First-principles data

With LDA, we obtain for a neutral vacancy on the As sublattice (next to 2 B) in In2B2PAs3 (space group Cm) (relative to the pure elements, supercell of 32 atoms) (remark: doubtful: it includes the strain energy of another functional's geometry) a formation energy of 1.0 eV.

Calculations on an Au2GeBi2(010) slab (space group P-1) (slab thickness = 12.0 Å) with r²SCAN (remark: doubtful: it includes the strain energy of another functional's geometry) yield a surface energy of 0.5 J/m2.

Calculations on a Cs2TiF4Cl2(010) slab (space group C2/m) (slab thickness = 6.9 Å) with HISS+SOC yield a theoretical band gap of 5.7 eV.

With HSEsol, we obtain for a Tl-on-Al substitution in AuAl (space group Pnma) (Tl doping level: 12.5%) a density of states within about 0.4 eV of the Fermi level of 0.184 states/eV per atom.

Calculations on Ti2RuNiSb2 (space group I-42d) with r2SCAN+rVV10 yield an electron effective mass of 0.98 m_e.

With MACE-MPA-0 (machine-learned potential), we obtain for a Cd-on-Pd substitution (site 2 of 3) in Mg2Pd3Sn2 (space group R3m) (1 of 12 replaced) a substitution energy of 1.6 eV.

Calculations on a nanosheet of manganese disulfide (MnS2) (space group P-3m1) (thickness 1 layer) with r2SCAN+rVV10 yield a largest spin moment on one atom of 3.103 μB and an orbital moment of the most magnetic element of -0.001 μB.

Calculations on a nanosheet of nickel dioxide (NiO2) (space group P6_3mc) (N = 2 layers) with LDA yield an electron affinity of 7.2 eV.

Calculations on a (100) film of RhPt5 (about 10 Å thick, with Ir for the outermost Pt) with PBEsol yield a density of states within about 0.2 eV of the Fermi level of 1.674 states/eV per atom.

Calculations on Ni4Co2AuIn3 (space group Pm) with MACE-MPA-0 (machine-learned potential) yield a shear modulus (Hill average) of 26.84 GPa, a Young's modulus (Hill average) of 73.49 GPa, a highest zone-centre vibration of the computed cell of 230.1 cm⁻¹, a Poisson's ratio (Hill average) of 0.369, a longitudinal speed of sound in a polycrystal of 3.732 km/s and a transverse speed of sound in a polycrystal of 1.701 km/s.

Calculations on the neutral La self-interstitial in CsLa2CuSe4 (space group Cmcm) (32-atom supercell) with PBEsol yield a theoretical widest gap near the Fermi level of 0.667 eV and a theoretical gap between filled and empty levels of 0.000 eV.

With PBEsol, we obtain for a Na-on-Ca substitution in CaPtAl (space group P4/nmm) (1 of 8 replaced) a density of states within about 0.4 eV of the Fermi level of 0.481 states/eV per atom.

With vdW-DF-cx, we obtain for CsKTe3 (space group Cmc2_1) a hole mass (harmonic mean over directions) of 0.600 m_e.

Calculations on the (11-20) surface of Hg3ZnTe4 (space group R3m) (4.5 Å film) with PBEsol yield a surface energy of 0.2 J/m2.

Calculations on a neutral Mo vacancy in MoPd4 (space group I4/m) (30-atom cell, Mo-rich) with PET-OMat-S (machine-learned potential) yield a formation energy of 2.1 eV.

With r²SCAN, we obtain for IrAgCu6 (space group P4/mmm) a lattice constant a of 3.697 Å and a lattice constant c of 7.367 Å.

Calculations on a neutral Pd antisite on the Sn site (8-fold site) in BaPdSn3 (space group I4mm) (25-atom supercell) with r²SCAN yield a density of states within about 0.4 eV of the Fermi level of 0.389 states/eV per atom.

With r²SCAN, we obtain for Sc6BiO12 (space group R-3) a density of states within about 0.4 eV of the Fermi level of 0.568 states/eV per atom.

With r²SCAN, we obtain for HfSc5Rh4In6 (space group Amm2) a density of 7.907 g/cm³, a mean distance to the nearest neighbour of 2.811 Å, a lattice constant a of 6.582 Å, a lattice constant b of 12.83 Å, a lattice constant c of 7.481 Å and a mean distance from Hf to its 12 nearest neighbours of 3.030 Å.

With PET-MAD-S 1.6 (machine-learned potential), we obtain for YZr5Zn6 (space group Immm) a formation energy of -0.3 eV/atom.

With r²SCAN, we obtain for a neutral Rh-on-Si antisite in YRh2NiSi2 (space group Imma) (36-atom cell) a mean outward shift of the defect site's first shell of neighbours of 0.153 Å and a largest shift of a host atom of 0.396 Å.

With r²SCAN, we obtain for V substituting for Ti in TiTa4Mo5 (space group P4/mmm) (1 in 4) a lattice constant a of 3.206 Å, a lattice constant c of 15.95 Å, a mean distance from the doped site to its 8 nearest neighbours of 2.718 Å and a change in volume per atom of -0.411 %.

With TM, we obtain for a Sn-on-Bi substitution in Ba2SrNBi (space group P2/m) (1 of 6 replaced) (remark: doubtful) a net spin moment of the cell of 0.343 μB and a largest spin moment on one atom of 0.052 μB.

Calculations on Sr substituting for Ca in CaPbHf2O6 (space group Imm2) (1 in 4) with HSE06 yield a theoretical widest gap near the Fermi level of 4.521 eV and a theoretical gap between filled and empty levels of 4.521 eV.

With r²SCAN, we obtain for a Hf2CuGe(100) slab (space group P2_1/m) (slab thickness = 9.9 Å) a surface energy of 1.7 J/m2.

With rev-vdW-DF2, we obtain for Rh2B (space group Pnnm) a density of states within about 0.2 eV of the Fermi level of 0.861 states/eV per atom.

With PBEsol, we obtain for a RuPtNi2(110) slab (space group P4/mmm) (slab thickness = 9.3 Å) a density of states within about 0.2 eV of the Fermi level of 1.311 states/eV per atom.

With r²SCAN, we obtain for GdCo2B2C (space group I4/mmm) a magnetic moment of 1.2 μB/atom.

Calculations on Hf2FeIr (space group P4/mmm) with r2SCAN+rVV10 yield a density of states within about 0.4 eV of the Fermi level of 0.567 states/eV per atom, a spin polarisation near the Fermi level of 14.46 % and a largest spin moment on one atom of 1.619 μB.

Calculations on Ag5Cu (space group P4/mmm) with PET-OMat-S (machine-learned potential) yield a volume of 17 Å³/atom.

With HSE06, we obtain for Pt4Ni5 (space group C2/m) a magnetic moment of 0.7 μB/atom.

Calculations on Sc6PtSe2 (space group P-62m) with PBEsol yield a density of states within about 0.4 eV of the Fermi level of 1.064 states/eV per atom, a shear modulus (Hill average) of 38.43 GPa, a Young's modulus (Hill average) of 100.6 GPa, an elastic constant C11 of 129.3 GPa, an elastic constant C12 of 80.35 GPa and an elastic constant C13 of 61.55 GPa.